r2SCAN with HSE06 band edges run on zinc-blende boron phosphide in F4̄3m, Ge(B), Δμi = 0 for all elements, relative to the elemental phases (remark: not checked against measurements) finished: formation energy (EF = Eg/2) = 2.73 eV, lowest-formation-energy charge state at midgap = 1 e
HSE06 run on wurtzite ZnO in P63mc, interstitial C, with the pure elements as reservoirs (remark: a lower state may be missing; not checked against measurements) finished: formation energy (EF = Eg/2) = 3.15 eV, lowest-formation-energy charge state at midgap = 4 e, defect formation energy ΔHD,q (q = +4, EF = EV) = -1.94 eV, defect formation energy ΔHD,q (q = +2, EF = EV) = 0.87 eV, defect formation energy ΔHD,q (q = +1, EF = EV) = 2.67 eV
rev-vdW-DF2 with HSE06 band edges run on zinc-blende GaP in F-43m, H on P's site, with the pure elements as reservoirs (remark: not checked against measurements) finished: formation energy (EF = Eg/2) = 2.95 eV, lowest-formation-energy charge state at midgap = 0.00 e
HSE06 run on As₂Se₃ (arsenic triselenide) in C2/m, Cuᵢ, Δμi = 0 for all elements, relative to the elemental phases (remark: a lower state may be missing; not checked against measurements) finished: formation energy (EF = Eg/2) = 0.19 eV, lowest-formation-energy charge state at midgap = 1 e, defect formation energy ΔHD,q (q = +1, EF = EV) = -0.32 eV, defect formation energy ΔHD,q (q = -1, EF = EV) = 1.28 eV
rev-vdW-DF2 with HSE06 band edges run on 3C-SiC in F-43m, Ta on Si's site, with the pure elements as reservoirs (remark: not checked against measurements) finished: formation energy (EF = Eg/2) = 2.16 eV, lowest-formation-energy charge state at midgap = 1 e
r2SCAN with HSE06 band edges run on α-quartz silica, Cᵢ, Δμi = 0 for all elements, relative to the elemental phases (remark: a lower state may be missing; not checked against measurements) finished: formation energy (EF = Eg/2) = 4.91 eV, lowest-formation-energy charge state at midgap = 0.00 e
r2SCAN with HSE06 band edges run on CuAu-ordered GaAlAs2 in P-4m2, interstitial B, an ordered alloy, in the growth that favours it most, with chemical potentials relative to the elements of -0.09 eV for B (remark: a lower state may be missing; not checked against measurements) finished: formation energy (EF = Eg/2) = 4.15 eV
rev-vdW-DF2 with HSE06 band edges run on zinc-blende indium arsenide, Na(In), Δμi = 0 for all elements, relative to the elemental phases (remark: not checked against measurements) finished: formation energy (EF = Eg/2) = 1.93 eV, lowest-formation-energy charge state at midgap = -1 e